{"compound": "wurtzite GaN", "space_group": "P63mc", "system": "Cr on Ga's site, net spin 3 μB at charge 0 and 4 μB at charge -1", "method": "HISS", "remark": "from an extrapolated curve; such barriers missed their lab check, and real ones can be far lower", "classical hole capture barrier at charge -1 from the configuration coordinate diagram [eV]": 1.53}
{"compound": "Ru(CH2CHCHCH)(PhEt) adsorbed on Ru(10-11)", "system": "PhEt: ethylbenzene", "method": "rev-vdW-DF2", "net adsorbate charge (Bader partitioning of the electron density) [e]": -0.79, "work function change upon adsorption at one adsorbate per 1.59 nm² [eV]": -1.11, "upper end of the adsorbate's harmonic vibrational spectrum [cm⁻¹]": 3054}
{"compound": "AlCl3 adsorbed on an α-cristobalite SiO2(101) slab carrying 4.9 Si-H per nm²", "system": "adsorbed without dissociation, 0.61/nm²", "method": "rev-vdW-DF2//r2SCAN+rVV10", "remark": "not checked against measurements", "adsorption energy with respect to 1/2 Al2Cl6(g) [eV]": -0.19}
{"compound": "O replacing one S atom in isolated 1L puckered SnS", "method": "rev-vdW-DF2", "remark": "the same atoms are lower as another defect; one charge is never the lowest in HSE06 (negative U); such values missed their lab check", "double acceptor level (2-/-) above E_v [eV]": 1.85, "double acceptor level (2-/-) below E_c [eV]": -0.34, "(-1/-2) charge transition level relative to the vacuum level [eV]": -2.95}
{"compound": "a free-standing (0001) film of 4 cation layers cut from hexagonal (P-3m1) La2O3", "system": "indexed on a 3.9 × 3.9 × 6.1 Å cell, bare", "method": "one-shot HSE06 on r2SCAN+rVV10 orbitals and geometries", "remark": "this method missed its lab check; the k-mesh can miss a band edge", "mean bulk-based ionization potential (IP) of the top and bottom surfaces [eV]": 6.40}
{"compound": "amorphous In-Ga-Zn oxide (In:Ga:Zn = 3:1:2)", "system": "In atom (bonded to 5 O; 3.62 Å from the defect) at interstitial H (charge +1; as a hydroxyl; nearest metals In at 2.5 Å, Zn at 2.5 Å, Zn at 2.5 Å, Ga at 2.7 Å and Ga at 3.0 Å)", "method": "HSE06 on r2SCAN geometries", "remark": "such values missed their lab check, which had only other elements; a learned potential made the glass", "¹¹⁵In quadrupolar coupling constant C_Q [MHz]": -117}
{"compound": "CO adsorbed on Pt(111)", "method": "optB88-vdW//rev-vdW-DF2", "remark": "the same calculation in rev-vdW-DF2 missed its lab check on binding energies", "adsorption free energy in the harmonic approximation at 200 °C and 10 Pa [eV]": -0.64, "adsorption free energy in the harmonic approximation at 300 °C and 10 Pa [eV]": -0.40, "adsorption free energy in the harmonic approximation at 400 °C and 10 Pa [eV]": -0.16}
{"compound": "In2O3 in the amorphous state", "system": "In atom (bonded to 6 O at 2.09 to 2.44 Å), sample 4, generated by quenching, no defect introduced", "method": "r2SCAN with semicore states", "remark": "such values missed their lab check, which had only other elements; a learned potential made the glass", "¹¹⁵In quadrupolar coupling constant C_Q [MHz]": 236}
{"compound": "amorphous In-Ga-Zn oxide (In:Ga:Zn = 1:1:2)", "system": "In atom (neighbours O at 2.05, 2.12, 2.19, 2.22, 2.26 and 2.35 Å; nearest metal Zn at 3.02 Å; 4.73 Å from the defect) at an O vacancy (charge +1; the missing O was bonded to 2 In and 2 Zn; nearest metals Zn at 1.9 Å, In at 2.0 Å, In at 2.5 Å, Zn at 3.0 Å and Ga at 3.4 Å)", "method": "LAK on r2SCAN geometries", "remark": "a learned potential made the glass; this form is never the stable one in HSE06", "atomic s spin population ρ_s in the PAW sphere [electrons]": 0.003, "p-projected spin density integrated over the atomic PAW sphere [electrons]": 0.002, "d spin density integrated over the atom's PAW sphere [electrons]": 0.001}
{"compound": "Si(111), with one Br on each top Si atom", "system": "etch step (*Si)3SiBr + Br2(g) → (*Si)2SiBr2 + *SiBr (Br2 breaking the Si-Si back bond), 1.15 nm² cell", "method": "HSE06-D3(BJ)//r2SCAN+rVV10", "remark": "not checked against measurements; an adsorbed atom ends beneath the surface", "reaction energy from the separated reactants to the product, at the best site found [eV]": 2.82}
{"compound": "free pair of neutral magnesium and aluminum atoms", "system": "lowest-lying state found, measured from the free-atom dissociation limit", "method": "scalar-relativistic PBE0", "remark": "not checked against measurements", "potential energy of interaction with the atoms 1.4 Å apart [eV]": 12.48, "potential energy of interaction with the atoms 1.5 Å apart [eV]": 9.435, "potential energy of interaction with the atoms 1.6 Å apart [eV]": 7.076, "potential energy of interaction with the atoms 1.8 Å apart [eV]": 3.836, "potential energy of interaction with the atoms 2 Å apart [eV]": 1.939, "potential energy of interaction with the atoms 2.2 Å apart [eV]": 0.633}
{"compound": "InGaZnO4 in the amorphous state", "system": "O atom (bonded to 2 In, 1 Ga and 1 Zn; 3.15 Å from the defect) at an O vacancy holding two H (charge +2; as one H on metal and a hydroxyl; the missing O was bonded to 3 In and 1 Ga; nearest metals In at 2.1 Å, In at 2.2 Å, Ga at 2.3 Å, In at 2.4 Å and Ga at 3.4 Å)", "method": "r²SCAN", "remark": "not checked against measurements; a learned potential made the glass; without the cell's charged background, about 0.2 eV higher per unit of positive charge; with the core hole its sign may differ", "initial-state O 1s core-level binding energy shift relative to the O average in the defect-free film [eV]": 0.86, "initial-state O 1s core-level shift (CLS) from the same atom's binding energy in the pristine structure [eV]": 0.18}
{"compound": "baddeleyite-type HfO2", "system": "Be incorporated on the Hf sublattice (Be_Hf), charge state -2, Be relaxed off-center, resembling an interstitial–vacancy pair", "method": "GGA-PBEsol", "distance r(Be–O) to the 4th nearest O (counting atoms neighbouring Be or its site before relaxation) [Å]": 2.90, "k_stretch(Be–O) for the 4th closest O to Be among those adjacent to it or to its initial site [eV/Å²]": -1.1, "distance r(Be–O) to the 5th nearest O (counting atoms neighbouring Be or its site before relaxation) [Å]": 3.01, "k_stretch(Be–O) for the 5th closest O to Be among those adjacent to it or to its initial site [eV/Å²]": -1.2, "distance r(Be–O) to the 6th nearest O (counting atoms neighbouring Be or its site before relaxation) [Å]": 3.02, "k_stretch(Be–O) for the 6th closest O to Be among those adjacent to it or to its initial site [eV/Å²]": -1.0}
{"compound": "clean RuAl(110) slab", "system": "surface Ru atom (bonded to 6 Al and 4 Ru, and to O of the adsorbate; level with the adsorbate-free surface's top heavy atom) beside reacted Si(OEt)4 (split into C6H15O3Si (on Al and Ru) and C2H5O (on Al and Ru)), adsorbate coverage of 1.00 per nm²", "method": "RPBE ΔSCF on r2SCAN+rVV10 geometries", "remark": "its lab check passed, but had no case like this; its calibration, in a metal, may not carry over; other products may be lower", "Ru 3d5/2 BE (vs. E_F, one-point calibration to experiment) [eV]": 278.78}
{"compound": "surface dissociation step CH2CHCHCH2* + * → CH2CHCHCH* + H* on N/Ti-terminated TiN(100)", "method": "harmonic transition-state theory on rev-vdW-DF2", "remark": "this method missed its lab check on barriers", "lg(k_fwd/s⁻¹) at 200 °C": -5.8, "lg(k_fwd/s⁻¹) at 300 °C": -2.4, "lg(k_fwd/s⁻¹) at 400 °C": 0.0, "log10 of the backward rate constant in site⁻¹ s⁻¹ at 300 °C and unit coverages": 8.4, "log10 of the reactive sticking coefficient at 300 °C": -10.8}
{"compound": "Cu", "space_group": "Fm-3m", "system": "adsorbed atomic H on the (111) surface, unreconstructed, with the A step (close-packed, with a square microfacet), on the vicinal (557) surface with terraces 12.4 Å wide, one H per 7.6 Å of step, with H in the terrace's middle, in an fcc hollow, bonded to 3 Cu of the terrace", "method": "GGA-PBEsol", "remark": "converged only to about 0.04 eV", "work function change relative to the clean surface [eV]": 0.03}